First-principles data

crystal	symmetry	functional	bulk elastic modulus [GPa]
Ti4Nb4Zn	I4/mmm	GGA-PBEsol	145
Hf5MoFe4	P4/mmm	PET-OMat-S (machine-learned potential)	167
ordered CsMg$_{0.5}$Cd$_{0.5}$Sb$_{0.25}$As$_{0.75}$	Fmm2, #42	r²SCAN	21
Ba-Ca compound Ba$_{5}$Ca	P-62m, #189	PET-OMAD-S (machine-learned potential)	8
lanthanum rhodium germanide (LaRh$_{4}$Ge$_{2}$)	P4$_{2}$/mnm, #136	PET-OMAD-S (machine-learned potential)	165
potassium copper telluride (KCuTe)	P-6m2, #187	SevenNet-l3i5 (machine-learned potential)	27
ZnGa$_{2}$SeTe$_{3}$	P1, #1	PET-OMat-S (machine-learned potential)	30
Sr-Ni-Pd-Sn compound Sr$_{2}$Ni$_{5}$PdSn	Cm, #8	GGA-PBEsol	94